Simulation summary

| Crystal | Symmetry | Case | experiment | Functional | Remark | Result |
|---|---|---|---|---|---|---|
| face-centered cubic Au | - | - | shear modulus 28 GPa (fcc, polycrystal), Young's modulus 80 GPa, C11 192.44 GPa (single crystal, 296.5 K), C12 161 GPa (single crystal, 298 K), C44 42 GPa (cubic, single crystal, 296.5 K) | PBEsol | - | DOS within ~0.4 eV of EF 0.320 states/eV per atom; G_VRH 24.53 GPa; Young's modulus E in the Hill approximation 70.32 GPa; second-order elastic constant C11 194.1 GPa; second-order elastic constant C12 167.0 GPa; second-order elastic constant C44 36.45 GPa |
| VMo2WO8 | #8 | - | - | PBE+D3(BJ) | doubtful | DOS within ~0.4 eV of EF 0.169 states/eV per atom |
| Nb2Hf3C5 | #166 | - | - | r²SCAN | - | DOS within ~0.4 eV of EF 0.263 states/eV per atom |
| Zr2Hf2CN3 | #160 | S_N center (next to 6 Zr), 1-in-12 replacement | - | PBEsol | - | DOS within ~0.4 eV of EF 0.266 states/eV per atom |
| Al3Ag2Co | #156 | - | - | LDA | - | DOS within ~0.4 eV of EF 0.492 states/eV per atom; spin polarisation near the Fermi level -13.17 %; largest local spin magnetic moment μ_spin 0.433 Bohr magnetons |
| ZrHfCN | #156 | - | - | SCAN | - | DOS within ~0.4 eV of EF 0.283 states/eV per atom |
| WTiS4 | #8 | - | - | GFN1-xTB (tight binding) | doubtful: it relaxed to a cell whose proportions differ from the given one's by over 8% | DOS within ~0.4 eV of EF 0.551 states/eV per atom |
| WC-type VN | - | C_N center, x_C = 25% | - | SCAN | doubtful | DOS within ~0.4 eV of EF 0.455 states/eV per atom |
| MoGeSi | #62 | H_i⁰ center, 24-atom supercell | - | PBE | - | DOS within ~0.4 eV of EF 0.124 states/eV per atom |
| AgCo | #123 | - | - | PBEsol | - | DOS within ~0.4 eV of EF 1.217 states/eV per atom; spin polarisation near the Fermi level -75.10 %; largest local spin magnetic moment μ_spin 1.756 Bohr magnetons |
| SnSi4C3Ge2 | #160 | Sb_Ge center (site 1 of 2), 1-in-8 replacement | - | r²SCAN | - | DOS within ~0.4 eV of EF 0.136 states/eV per atom |
| Sn2Si3 | C2/m | Sb substituting for Sn (next to 1 Si and 3 Sn), 1 in 12 | - | PBEsol | - | DOS within ~0.4 eV of EF 0.190 states/eV per atom |
| Co3Ti3GeSi2 | #174 | Sb_Si center (next to 3 Co and 6 Ti), 1-in-6 replacement | - | PBEsol | - | DOS within ~0.4 eV of EF 0.782 states/eV per atom |
| TiNbB2 | Amm2 | Mo substituting for Nb, 1 in 7 | - | BLYP | - | DOS within ~0.4 eV of EF 0.405 states/eV per atom |
| ScMg2 | #194 | Al_Mg center, x_Al = 6.25% | - | r²SCAN | - | DOS within ~0.4 eV of EF 0.945 states/eV per atom |
| WNbS2Se2 | #156 | - | - | optB88-vdW | - | DOS within ~0.4 eV of EF 0.391 states/eV per atom |
| PtCo2NiAl4 | P4/mmm | - | - | LDA (VWN) | - | DOS within ~0.4 eV of EF 0.485 states/eV per atom |
| Ti4Co7Ge6 | Im-3m | - | - | optB86b-vdW | doubtful | DOS within ~0.4 eV of EF 0.645 states/eV per atom |
| tr6-CaSi2 | - | Sr_Ca center, 1-in-8 replacement | - | WC | - | DOS within ~0.4 eV of EF 0.183 states/eV per atom |
| ordered Sn0.25Si1.25Ge0.5C | #1 | - | - | r²SCAN | - | DOS within ~0.4 eV of EF 0.075 states/eV per atom |
| MoCrN2 | #156 | - | - | PBE | doubtful | DOS within ~0.4 eV of EF 0.590 states/eV per atom |
| Zr5HfN6 | #12 | C_N center (next to 6 Zr), x_C = 16.7% | - | LDA | - | DOS within ~0.4 eV of EF 0.302 states/eV per atom |
| half-Heusler CuMgSb | - | Hg_Cu center, 1-in-8 replacement | - | PBEsol | - | DOS within ~0.4 eV of EF 0.172 states/eV per atom |
| ε-Ti2N | #136 | - | - | PBEsol | - | DOS within ~0.4 eV of EF 0.517 states/eV per atom |
| face-centered cubic Ni | - | N_i⁰ center, 27-atom supercell | - | PBEsol | - | DOS within ~0.4 eV of EF 1.462 states/eV per atom; spin polarisation near the Fermi level -58.40 %; total spin magnetic moment of the cell 13.56 Bohr magnetons; largest local spin magnetic moment μ_spin 0.652 Bohr magnetons |
| B20 AlPt | - | Ga_Al center, x_Ga = 12.5% | - | rev-vdW-DF2 | - | DOS within ~0.4 eV of EF 0.180 states/eV per atom |
| ordered Sn0.25Ge0.75 | #156 | Sb_Sn center, x_Sb = 11.1% | - | PBE | doubtful | DOS within ~0.4 eV of EF 0.164 states/eV per atom |
| delafossite PdCoO2 | R-3m | Fe substituting for Co, 14.3% Fe | - | PW91 | - | DOS within ~0.4 eV of EF 0.387 states/eV per atom; spin polarisation near the Fermi level -28.04 %; largest local spin magnetic moment μ_spin 1.014 Bohr magnetons |
| HfNbN2 | P-6m2 | W substituting for Nb, 25% W | - | PBE | - | DOS within ~0.4 eV of EF 0.354 states/eV per atom |
| VSe2 | - | Br_Se center in a sheet, x_Br = 12.5% | - | WC | - | DOS within ~0.4 eV of EF 0.566 states/eV per atom; spin polarisation near the Fermi level -13.75 %; total spin magnetic moment of the cell 3.003 Bohr magnetons; largest local spin magnetic moment μ_spin 1.044 Bohr magnetons |
| AgLi3 | #194 | Mg_Li center, 1-in-18 replacement | - | PBE | - | DOS within ~0.4 eV of EF 0.337 states/eV per atom |
| ordered TaMoS3.5Te0.5 | #8 | - | - | r2SCAN+rVV10 | doubtful | DOS within ~0.4 eV of EF 0.401 states/eV per atom |